First-principles data

formula; space group; system; method; remark; result
isolated slab with 6 metal-atom layers built from bulk P42/nmc ZrO2 in the (110) orientation; -; hkl for a 3.6 × 3.6 × 5.2 Å cell, 2×1 in-plane cell, bare, symmetry enforced; r2SCAN+rVV10; "not checked against measurements; keeps its phase only while its symmetry is held"; "average net cation charge from Bader analysis in cation layer 1 from the surface, mean of both surfaces 2.60 e; average net cation charge from Bader analysis in cation layer 2 from the surface, mean of both surfaces 2.67 e; average net cation charge from Bader analysis in cation layer 3 from the surface, mean of both surfaces 2.68 e"
SiO2 on Si3N4 (model 2); -; "Si atom (bonded to 2 O at 1.61 to 1.65 Å and 2 N at 1.72 to 1.76 Å; 0.4 Å into the amorphous SiO2 from the interface) in a stack"; HSE06 ΔSCF; "atoms' shifts narrowly missed their lab check; one small model of the interface; the frozen core made Si's shifts 12% too large in test molecules; includes this model's interface dipole"; Si 2p binding energy shift relative to the average inside the amorphous Si3N4 1.02 eV
Mg and Mo co-doped wurtzite AlN (6.25% and 2.08% of cation sites, respectively); -; fully relaxed Al44Mg3MoN48 supercell, one special quasi-random structure; r2SCAN+rVV10; not checked against measurements; "unit-cell parameter a 3.129 angstrom; c-axis lattice constant 4.985 angstrom"
amorphous HfO2 with 6.7 OH per nm²; -; "reaction O-[C3H9Si]* + Ru(EtCp)2 → O-Ru(EtCp)* + [C3H9Si]EtCp (Ru(EtCp)2 = bis(ethylcyclopentadienyl)ruthenium) at a full inhibitor layer of (dimethylamino)trimethylsilane (bound by SiMe3(NMe2) + H* → SiC3H9* + C2H7N; 2.5 per nm²), less one molecule per cell,, 1.19 nm² cell, gas at 10 Pa"; transition-state theory on optB88-vdW//r2SCAN+rVV10; "not checked against measurements; a higher saddle may lie on the way; an unconfirmed saddle; one patch of a glass that a learned potential made; with estimated vibrations"; "log10(net TOF / s⁻¹) at 150 °C, without competing reactions -37.3; log10(net TOF / s⁻¹) at 250 °C, without competing reactions -30.2; log10(net TOF / s⁻¹) at 350 °C, without competing reactions -25.6"
the 180° domain wall on (31-40) in wurtzite ZnO; -; an IDB* with a kink every 3½ cells, whose step moves those kinks, at -3% biaxial strain across the polar axis; r2SCAN+rVV10; -; "average zinc bond length within a domain 1.948 angstrom; mean bond length d_av of Zn in the domain-wall layer 1.943 angstrom; average Zn bond length in the activated state for wall propagation 1.941 angstrom"
O diffusion along the coincidence interface of Rh(111) with Ta-terminated WC-type TaN(0001); -; 16:13 lattice match, 13.9° rotation, strains of 1.5% and 1.5% in TaN; PBEsol; "the same calculation in r2SCAN missed its lab check; an idealized interface"; "migration activation energy E_m of the O interstitial along [-101] 2.32 eV; migration activation energy E_m of the O interstitial along [1-21] 2.32 eV"
surface-bound SiCl2CH3 on silicon-terminated NbSi2(10-12); -; -; optB88-vdW//rev-vdW-DF2; the same calculation in rev-vdW-DF2 missed its lab check; E_form using CH4, SiH4, HCl and H2 gases as references -2.37 eV
InGaZnO4; P2/m; Hf on In's site next to a vacancy of Ga, with its cations ordered, in its lowest form at each charge; HSE06; not checked against measurements; "defect relaxation volume in charge state -2 at E_F = E_VBM 2.4 Å³; trace of the relaxation volume tensor for q = -2, E_F at the CBM -4.9 Å³; linear strain dependence of the formation energy under in-plane biaxial tension on (001), defect charge -2, Fermi level pinned at the valence band edge -221 meV/%; formation energy strain slope, uniaxial tension ∥ [100], q = -2, E_F − E_VBM = 0 -30 meV/%"
TiI2* on Si-terminated C54-TiSi2(111); -; -; rev-vdW-DF2; -; "net Bader charge of the adsorbate 0.30 e; ΔΦ upon adsorption (1 adsorbate per 1.36 nm²) 0.33 eV; highest harmonic wavenumber of the adsorbate 267 cm⁻¹"
stepped Ag(100) surface with a single W adatom at a close-packed step; -; -; r2SCAN+rVV10; the adatom is metastable, as it's lower once it enters or rearranges the surface; step attachment energy at the ascending step edge, relative to the terrace (negative if bound to the step) -0.525 eV
reaction Ti(CH3CH(CH3)O)2* → Ti(CH3CH(CH3)O)* + CH3CH(CH3)O* on N/Ti-terminated TiN(100); -; -; RPBE//rev-vdW-DF2; -; forward barrier E_a,fwd, referenced to the adsorbed reactant 1.94 eV
P at the [1-100](11-22) STGB in hcp Ru (tilt axis [1-100], boundary plane (11-22)); -; A = 0.95 nm² per solute; PBEsol; only its sign in r2SCAN was checked against measurements; Rice-Wang change in work of separation per solute atom, solute at its most stable site on either fracture surface (negative if embrittling) -2.44 eV